First-principles data

Compound; Space group; Case; Theory; Mean distance to the nearest neighbour [Å]; Distance between the film's outermost nuclei [Å]; Shortest distance between two atoms [Å]
sphalerite (zinc(II) sulfide); -; (110) surface, 7.7 Å film; PBE; 2.296; 6.069; 2.279
B20 NiSi; P213; (001) surface, 6.7 Å film; r2SCAN; 2.297; 5.291; 2.266